r2SCAN+rVV10 gives La8As4PS3 (R-3m) a real dielectric function ε1(633 nm) of 7.9 and an Im(ε) at 633 nm of 3.1.
r²SCAN gives AgPd2S4 (Fd-3m) a real dielectric function ε1(633 nm) of 8.5 and an Im(ε) at 633 nm of 17.